Calculated properties

crystal & case & method & remark & result \\
\hline
amorphous In-Zn oxide (In:Zn = 1:2) & O atom (bonded to 2 In and 1 Zn at 2.02 to 2.18 Å), defect-free, quenched sample 5 & LAK on r²SCAN geometries & such values missed their lab check; a learned potential made the glass & ¹⁷O QCC (C_Q) 1.77 MHz \\
CH₃CH(CH₃)OH* → CH₃CH(CH₂)OH* + H* on Rh(111) precovered with 6.0 Cl/nm² & in-plane cell area 1.01 nm² & harmonic transition-state theory on optB88-vdW//rev-vdW-DF2 & the same calculation in rev-vdW-DF2 missed its lab check on clean surfaces' barriers; any barrier to entering the layer is left out; may be too fast, as any rise to the separated fragments isn't counted & log10 of the unblocked reaction probability per gas-surface encounter at 300 °C (no blocking by the layer) -3.7 \\